crystal	system	theory	remark	net magnetization [Bohr magnetons per atom]
hexagonal InFeO3	at 3 GPa	WC	not the ground state	0.91